Task: estimate the r²SCAN+rVV10 result for the etch step F2(g) → F (on a further I) + F (on a further I), with none of the surface's bonds parted, and I-I formed (the first reaction of F2 near the Ge-Ge dimer bond of (*Ge)2(*GeI)GeI) on I/Ge(100)-(2×1) with I-Ge-Ge-I dimers (1.28 nm² supercell) (remark: its k-points omit Γ, so the gap may be too wide).
Answer: highest occupied level of the slab (before the step, relative to vacuum) -5.55 eV and lowest unoccupied level of the slab (before the step, relative to vacuum) -4.42 eV

Q: What does HSE give for polar orthorhombic (Pca21) ZrO2 with Al on 3.12% of the cation sites and V on 3.12% of the cation sites (zero pressure, one Zr30AlVO64 SQS)?
A: The mean static permittivity (at fixed strain) is 28.3, the static permittivity along the long axis a (at fixed strain) is 22.2, the static permittivity along b (at fixed strain) is 31.0 and the static permittivity along the polar axis c (at fixed strain) is 31.8.

Q: What does B3LYP-D4/C-PCM give for the first transition state in the aqueous cleavage of the Ti-O bond of Ti(OH)3-OTi(OH)3 (a cluster model of TiO2) by oxalic acid (3 further explicit waters, etchant at 1 mol/L, a path on which the metal first binds the new group; at this point: Ti-O forms)?
A: The Ti-O distance (bond to the leaving group) is 1.837 Å, the magnitude of the imaginary frequency is 48 cm-1, the Ti-O distance (forming bond) is 2.958 Å and the angle between the forming bond and the bond to the leaving group is 77 degrees.

Task: estimate the HSE06 ΔSCF on r²SCAN+rVV10 geometries result for a C atom (in C2H5; bonded to 2 H and C, and to Al of the surface) of reacted ZnEt2 (split into C2H5Zn (on O) and C2H5 (on Al)) on bare a-Al2O3 (coverage = 0.90/nm2) (remark: not checked against measurements; one small patch, and a learned potential made the glass; other products may be lower).
Answer: core-level C 1s binding-energy shift (relative to C bonded to 2 H, C and Zn in gaseous ZnEt2) -0.44 eV